First-principles data

Compound	Symmetry	Functional	Result
Fe$_{3}$O$_{4}$F	Cmcm	r²SCAN	density 4.41 g/cm³; energy above competing phases 85 meV/atom; cohesive energy 5.04 eV/atom
NbMnSi	F-43m	r²SCAN	density 6.00 g/cm³; cohesive energy 4.84 eV/atom; states at Fermi level 0.573 per eV per atom